PET-OMAD-S (machine-learned potential) run on CuLaSb2 (P4/nmm), (100) face, t_film = 4.4 Å finished: surface energy = 0.74 J/m²
PET-OMAD-S (machine-learned potential) run on PbGe (F-43m), (110) face, t_film = 11.4 Å finished: surface energy = 0.58 J/m²
r2SCAN+rVV10 run on SnPb4S3Te2 (I4mm), (010) face, t_film = 9.3 Å (remark: doubtful: it includes the strain energy of another functional's geometry) finished: surface energy = 0.30 J/m²
PW91 run on polar orthorhombic HfO2 (Pca2_1), (100) face, t_film = 5.3 Å (remark: doubtful: the cells may differ in a second way, such as a distortion that only some of them made, so their differences needn't come from the stated change) finished: surface energy = 1.24 J/m²
revPBE run on TiHfSi2 (P2_1/m), (010) face, t_film = 7.4 Å (remark: doubtful: it includes the strain energy of another functional's geometry) finished: surface energy = 1.71 J/m²
DFT (PBEsol) run on orthorhombic ZnGeN2, (100) face, t_film = 13.6 Å finished: surface energy = 1.79 J/m²
DFT (PBEsol) run on SnHf (P2_13), (001) face, t_film = 8.4 Å finished: surface energy = 1.33 J/m²
BLYP run on Cd3Nb (Pm-3m), (111) face, t_film = 7.3 Å (remark: doubtful: it includes the strain energy of another functional's geometry) finished: surface energy = 1.00 J/m²
DFT (PBE) run on wurtzite ZnS (P63mc), (11-20) surface, 9.5 Å film (remark: doubtful: it includes the strain energy of another functional's geometry) finished: surface energy = 0.47 J/m²
r2SCAN meta-GGA run on Ti2HfN3 (I4/mmm), (110) face, t_film = 4.3 Å (remark: doubtful: it includes the strain energy of another functional's geometry) finished: surface energy = 1.54 J/m²
PET-OMAD-S (machine-learned potential) run on MgZnO2 (C2/m), (010) surface, 7.5 Å film finished: surface energy = 1.92 J/m²
PET-OMat-S (machine-learned potential) run on body-centered tetragonal In, (001) face, t_film = 11.2 Å finished: surface energy = 0.37 J/m² [experiment: In (I4/mmm): mean surface energy = 0.674 J/m² (high temperature, near melting point)]
DFT-LDA run on α-MnTe (P6_3/mmc), (10-10) face, t_film = 7.3 Å (remark: not the ground state; doubtful: it includes the strain energy of another functional's geometry) finished: surface energy = 0.74 J/m²
r2SCAN+D4 run on alpha-CdSO4, (100) face, t_film = 9.9 Å (remark: doubtful: it includes the strain energy of another functional's geometry) finished: surface energy = 0.58 J/m²
revPBE+D3 run on ZnGaInO4 (R3m), (11-20) face, t_film = 5.0 Å (remark: doubtful: it includes the strain energy of another functional's geometry) finished: surface energy = 1.46 J/m²
DFT-LDA run on zinc-blende CdSe (F-43m), (110) face, t_film = 4.4 Å (remark: doubtful: it includes the strain energy of another functional's geometry) finished: surface energy = 0.36 J/m²
SCAN run on β-Si3N4 (P63/m), (0001) surface, 5.9 Å film (remark: doubtful: it includes the strain energy of another functional's geometry) finished: surface energy = 2.90 J/m² [experiment: Si3N4 (phase not stated): mean surface energy = 1.8 J/m² (clean powder)]
DFT (PBE) run on RuFe2Ni (P4/mmm), (110) surface, 8.4 Å film finished: surface energy = 2.02 J/m²
r2SCAN+rVV10 run on wurtzite GaN (P63mc), (10-10) surface, 8.4 Å film (remark: doubtful: it includes the strain energy of another functional's geometry) finished: surface energy = 1.98 J/m²
optB88-vdW run on δ-TiH2 (Fm-3m), (111) surface, 10.2 Å film finished: surface energy = 1.50 J/m²
DFT-LDA run on In2GaAlSb4 (P3m1), (11-20) surface, 4.5 Å film (remark: doubtful: it includes the strain energy of another functional's geometry) finished: surface energy = 0.49 J/m²
r2SCAN meta-GGA run on AlIn2NSb2 (I-4m2), (100) face, t_film = 4.1 Å (remark: doubtful: it includes the strain energy of another functional's geometry) finished: surface energy = 0.40 J/m²
DFT-LDA run on tetragonal ZrOS (P4/nmm), (100) surface, 19.9 Å film (remark: doubtful: it includes the strain energy of another functional's geometry) finished: surface energy = 1.28 J/m²
r2SCAN+SOC run on Th3Si2 (P4/mbm), (101) face, t_film = 7.3 Å (remark: doubtful: it includes the strain energy of another functional's geometry) finished: surface energy = 1.59 J/m²